DFT results

Crystal; System; Theory; Remark; Result
a parallel bilayer of CdI2-type ZnBr2 on HfSe2 midway between AbC AbC and AbC BcA stacking; sites lettered from the bottom, anions in capitals, strained to a common lattice; HSE06-D3(BJ) on r2SCAN+rVV10 geometries; "not checked against measurements; sensitive to the layer spacing, which this method didn't relax"; energy relative to AbC AbC stacking 23.80 meV per unit cell
amorphous In-Zn oxide (In:Zn = 1:2); "O atom (bonded to 1 In and 3 Zn; 2.54 Å from the defect) at interstitial H (charge -1; as H on metal; nearest metals In at 1.9 Å, Zn at 2.0 Å, In at 2.2 Å, In at 3.2 Å and In at 3.2 Å)"; LAK on r2SCAN geometries; "such values missed their lab check; a learned potential made the glass; usually not the lowest form at this charge"; quadrupole coupling C_Q of ¹⁷O -2.71 MHz
amorphous mixed oxide of indium, gallium and zinc in the atomic proportions 5:1:6; O atom (bonded to 3 In and 1 Zn at 2.11 to 2.19 Å), no defects, quench #5; r2SCAN with semicore states; "such values missed their lab check; a learned potential made the glass; the sign means little, as η is near 1"; quadrupole coupling C_Q of ¹⁷O 2.18 MHz
alpha-aluminum(III) oxide; O_i-Y_Al, charge-state-specific ground-state geometry; r²SCAN; "the supercell may bias an open shell's anisotropy; not checked against measurements"; "slope of the formation energy with tensile biaxial strain in the (001) plane (charge +2, Fermi level at the valence band top) -574 meV/%; slope of the formation energy with tensile strain under uniaxial stress along [100] (charge +2, Fermi level at the valence band top, minimum over orientations) -266 meV/%; slope of the formation energy with tensile strain under uniaxial stress along [100] (charge +2, Fermi level at the valence band top, maximum over orientations) -163 meV/%"
θ-CuAl2 (112)[1-10] STGB containing Sn substituted for Cu; number of solute atoms per unit GB area = 1.21 nm⁻²; GGA-PBEsol; "not checked against measurements; may include another fault beside the boundary; a lower structure may exist"; segregation energy from the same sort of site in bulk CuAl2 (negative if bound) (most stable site) -0.36 eV
a bilayer of PtSSe (S-Pt-Se from the bottom) on SnS2 in AbC BaC stacking; sites lettered from the bottom, anions in capitals, strained to a common lattice; optB86b-vdW; not checked against measurements; "electrostatic potential step (vacuum above minus below) 498.7 mV; interlayer shear mode of rigid layers 20.1 cm-1; interlayer breathing mode of rigid layers 29.1 cm-1"
first transition state in the aqueous oxidation of the Si-B bond of SiF3-BH3⁻ (a cluster model of boron-doped silicon) by peracetic acid; "3 further explicit waters, etchant at 1 mol/L, multistep oxidation; at this point: Si-O forms and 2 H transfers"; ωB97M-V/SMD//B3LYP-D4; -; "Si-B Wiberg bond order (bond to the leaving group) 0.94; intrinsic atomic orbital charge on the central Si 1.70 e; intrinsic atomic orbital charge on the leaving B -0.83 e; Si-O Wiberg bond order (forming bond) 0.40"
SiHI2 adsorbed on Si-terminated Mo3Si(110) precovered with 8.9 Si per nm²; 1.35 nm² cell; rev-vdW-DF2; an adsorbed state may be short-lived; "net Bader charge on the adsorbate -0.38 e; work function change on adsorption 0.15 eV; highest harmonic wavenumber of the adsorbate 1405 cm-1"
magnesium monoxide; Mn_Mg, charge +1, spin 2, about D4h symmetry, nucleus: Mn with 6 O at 1.98 to 2.17 Å, part of the defect and with the most spin; PBEsol on HSE06 geometries; "transition-metal guests' couplings missed their lab check; the orbital term is left out, and may be large"; "isotropic ⁵⁵Mn hyperfine coupling a -111 MHz; axial ⁵⁵Mn hyperfine coupling b (A∥ = a + 2b) 30.0 MHz"
gallium monoarsenide; Hf_Ga, charge 0, spin 1/2, about D2 symmetry, nucleus: As with 4 Ga at 2.44 to 2.46 Å, 6.23 Å from the atom with the most spin, mean of 4 alike; HSE; -; "quadrupole coupling eQVzz/h of ⁷⁵As -5.61 MHz; field-gradient asymmetry η 0.15; net spin on the atom (in its Voronoi cell) 0.005 electrons; net p spin on the atom (in its PAW sphere) 0.002 electrons"
amorphous In-Ga oxide (In:Ga = 1:1); O atom (neighbours Ga at 1.82 Å (which has 4 O), Ga at 1.86 Å (4 O), In at 2.15 Å (6 O)), defect-free, quenched sample 5, 1 eV broadening, energy scale calibrated to ZnO's measured peak; LAK with a full core hole on r2SCAN geometries; "such values missed their lab check; a learned potential made the glass"; "onset of the O K-edge absorption (where the cross-section reaches 0.25 Mb) 532.42 eV; centroid of the O K-edge absorption (over 528 to 548 eV) 538.79 eV; peak energy of the O K-edge absorption (1st of 3 peaks) 534.4 eV; peak energy of the O K-edge absorption (2nd of 3 peaks) 536.1 eV; peak energy of the O K-edge absorption (3rd of 3 peaks) 539.1 eV"
N replacing O near the interface of an amorphous Al2O3 layer on amorphous InGaZn4O7; layer: amorphous Al2O3, distance from interface 1: 2.3 Å, bonded atoms: 4 Al; TASK; "one site in one model; shallow levels aren't counted; includes a wider rearrangement of the stack"; "stable charge with the Fermi level at the VBM of amorphous InGaZn4O7 4 e; stable charge with the Fermi level at the CBM of amorphous InGaZn4O7 -1 e"
In2 cluster adsorbed on clean TiC(100); most favorable adsorption geometry found, cluster unreacted with the surface; GGA-PBEsol; the same calculation in r2SCAN+rVV10 missed its lab check; "binding energy per atom against isolated adatoms (positive if bound) 0.08 eV; energy to detach one atom as an isolated adatom 0.17 eV; binding energy per atom against free atoms (positive if bound) 2.36 eV"
the reaction CCHCHCHCCHCHC* → CHCHCCHCHC* + CHC* on Pt(111); -; RPBE//rev-vdW-DF2; not checked against measurements; reaction energy (each species adsorbed separately) 0.55 eV
amorphous gallium zinc oxide with an atomic Ga:Zn ratio of 1:1; O atom (neighbours Ga at 1.87 Å (which has 4 O), Zn at 1.99 Å (4 O), Zn at 2.04 Å (4 O), Zn at 2.08 Å (4 O)), no defects, quench #8; LAK ΔSCF on r2SCAN geometries; "not checked against measurements; a learned potential made the glass"; core-level O 1s binding-energy shift (relative to its element's mean in the defect-free film) 0.20 eV
Pbca-ZrO2 (210) surface; long axis a, water at μ = -1.5 eV w.r.t. the isolated H2O energy at 0 K, minimum-energy termination found; r2SCAN+rVV10; not checked against measurements; water coverage 4.1 H2O per nm²